{"compound": "Ba1 Ge1 O9 Si3", "space_group": "P-6c2, no. 188", "system": "lanthanum-for-barium substitution, in the growth that favours it most", "method": "r2SCAN with HSE06 band edges", "remark": "further charges may be stable", "defect formation energy at the valence band maximum (q = +1) [eV]": -2.30, "defect formation energy at the valence band maximum (q = 0) [eV]": 2.69, "defect formation energy at the valence band maximum (q = -1) [eV]": 7.58}
{"compound": "Tb3WO6(BO3)", "space_group": "P63", "system": "W vacancy", "method": "r2SCAN with HSE06 band edges", "remark": "further charges may be stable; 4f levels left out", "E(3+/4+) - E_VBM [eV]": 0.62}